First-principles data

Formula & Symmetry & System & observed & Theory & Remark & Result \\
\hline
(11-20) rhombohedral HgTe₂Zn surface & R3m & film thickness 11.3 Å & - & HSE06 hybrid DFT & - & electron affinity 4.06 eV \\
Fe & I4/mmm & - & Fe (γ, Fm-3m): ordered moment = 0.7 μB (for Fe, neutron diffraction) & rSCAN & - & density of states within about 0.4 eV of the Fermi level 1.128 states/eV per atom; largest spin moment on one atom 2.164 μB \\
orthorhombic Hf₂O₈TiZr & Amm2 & - & - & vdW-DF-cx & doubtful: it includes the strain energy of another functional's geometry & energy of mixing from Hf3ZrO8 and Ti3ZrO8 in the Amm2 structure 21.40 meV/atom \\
MgCd3S2Se2 & Cm & - & - & GGA-PBEsol & - & lattice constant a 13.88 Å; lattice constant b 4.192 Å; lattice constant c 7.236 Å; density 4.677 g/cm³; mean distance to the nearest neighbour 2.515 Å; β of the conventional cell 100.1 ° \\
rhombohedral Ga₃InO₈Zn₂ & R-3m & neutral V_O center (next to 3 Ga and 1 Zn), 28-atom supercell & - & HSE06@PBE & - & calculated widest gap near the Fermi level 1.155 eV; calculated gap between filled and empty levels 0.909 eV \\
GaScO3 & Cm & neutral O vacancy (next to 1 Ga and 3 Sc), 30-atom cell, from the pure elements & - & SevenNet-l3i5 (machine-learned potential) & - & formation energy 6.07 eV \\
IrNiGeSi & Pmn21 & - & - & WC & - & density of states within about 0.2 eV of the Fermi level 0.191 states/eV per atom \\
trigonal CTiW & P3m1 & Hf_Ti center, site fraction 1/9 & - & r2SCAN meta-GGA & - & lattice constant a 3.013 Å; lattice constant c 4.846 Å; mean distance from the doped site to its 3 nearest neighbours 2.191 Å; change in volume per atom 1.370 % \\
monoclinic MoReS₄ & Pm & - & - & SevenNet-0 (machine-learned potential) & doubtful: it includes the strain energy of another functional's geometry & formation energy -0.61 eV/atom \\
SnSiO4 & C2221 & Sb substituting for Sn, 1 in 4 & - & SCAN & - & net spin moment of the cell 1 μB; largest spin moment on one atom 0.220 μB \\
CuAl2-type RhZr₂ & - & - & - & GGA-PBEsol & - & formation energy -0.57 eV/atom \\
(010) monoclinic GePt₂Si surface & P2₁/m & film thickness 7.3 Å & - & DFT-LDA & - & density of states within about 0.2 eV of the Fermi level 0.377 states/eV per atom \\